Computed values

## TiO2 in the rutile structure with Ti partially replaced by Sc and Ta (2 and 2, respectively, in 8 formula units), lowest arrangement found, stress-free, space group Imma
HSE06 on r2SCAN+rVV10 geometries results
remark: not checked against measurements
calculated Eg: 3.76 eV

## one Li atom on free-standing monolayer 1H-MoSe2 with a vacancy of one Mo and all its six Se neighbours
HSE06+rVV10 on r2SCAN+rVV10 geometries results
remark: not checked against measurements; the top is a crossing of two electronic states; the empty opening is metastable; assumes that the spin changes freely; leaving the opening costs more; this method shows no barrier at that structure
permeation barrier across the sheet, referenced to the landing site: -0.14 eV